Simulation summary

monoclinic hafnium oxide (P2₁/c), Al–Ti complex (Al_Hf–Ti_Hf) by HSE (remark: the host may rearrange around Al_Hf–Ti_Hf(+1)) -> net spin moment (charge +1) 2 μB
rubidium lanthanum tungstate (C2/m), F replacing O, Wyckoff 4i, at 0.08 0 0.91 in direct coordinates by r2SCAN with HSE06 band edges -> zero phonon line (hole capture at charge 0) 4.20 eV, relaxation energy (hole capture at charge 0) 1.02 eV, mean phonon energy (hole capture at charge 0) 71 meV, lower bound on the Huang Rhys factor (hole capture at charge 0) 14.4, classical barrier to nonradiative capture (hole capture at charge 0) 2.48 eV, emission peak if radiative (hole capture at charge 0) 3.18 eV
Na2Pd3O4 (Immm), (011) surface, ending in half a plane of Pd over O, from the bulk band edges by HSE -> electron affinity 2.63 eV
Co2P (Pnma) by r²SCAN -> formation energy -0.41 eV/atom; vs expt.: formation enthalpy -45 kcal/mol (298 K)
Ag1 F5 Na4 (Immm), Ag monovacancy by r2SCAN with HSE06 band edges (remark: further charges may be stable; Its formation energy is below zero at every Fermi level, so either the crystal takes up this defect in bulk, or a competing phase that would limit it isn't listed) -> transition level above valence band (0/-1) 1.96 eV, transition level below conduction band (0/-1) 1.72 eV
H1 K1 Na2 O2 (I4mm), K self-interstitial by HSE -> transition level above valence band (+1/0) 3.80 eV, transition level below conduction band (+1/0) 0.04 eV
Cu3 Ga3 Se8 Si1 (P-4), F replacing Se, 4h site at (0.25, 0.25, 0.39), under the most favorable growth conditions for the defect by r2SCAN with HSE06 band edges -> formation energy with Fermi level in mid gap 1.56 eV
Ge1 O6 Te2 (P2₁/c), Te on the Ge site by HSE (remark: further charges may be stable) -> transition level above valence band (+2/0) 2.69 eV, transition level below conduction band (+2/0) 2.69 eV
ordered Ga₁.₅Al₀.₅O₃ (0001) surface (R-3), Ga termination above 3 O and Al, from the bulk band edges by HSE -> electron affinity 2.31 eV
CaCuRhO4 (Imma), (101) surface, ending in half a plane of Cu over Ca by r²SCAN -> moment within spheres of topmost atoms (Cu) 0.36 μB
LaV₀.₅Fe₀.₅O₃ (P2₁/c), statistically disordered mixed crystal by r2SCAN+U -> mean sizes of spin moments in atomic spheres (Fe) 3.92 μB, mean sizes of spin moments in atomic spheres (V) 1.42 μB
lithium cyanamide (I4/mmm), Li self-interstitial, growth conditions most conducive to defect formation by r2SCAN with HSE06 band edges (remark: further charges may be stable) -> formation energy with Fermi level at valence band top (charge +1) -2.31 eV